First-principles data

1. a 6-atom Cu cluster on Pt(111), lowest heaped or upright form: r2SCAN+rVV10 (remark: the program warned about an electronic state) shortest Cu-Cu distance within the cluster 2.31 Å, shortest distance to a surface Pt atom 2.49 Å, net Bader charge on the cluster 1.22 e, net Hirshfeld spin moment on the cluster 0.0 μB, adhesion energy against the free cluster frozen in this shape (positive if bound) 11.86 eV
2. the gas-phase dissociative electron attachment e⁻ + In(CH2Ph)Cl2 → InCl2 + CH2Ph⁻: ωB97M-V//ωB97X-D3(BJ) (remark: not checked against measurements) thermochemical threshold energy at 0 K 1.31 eV